First-principles data

ScMgNO (space group P4/mmm), uniaxial strain ∥ [001]: +1.2% / PBEsol on HSE06 bands + SOC / hole mobility at 300 K (across the stress, on average) 450.2 cm²/(V s)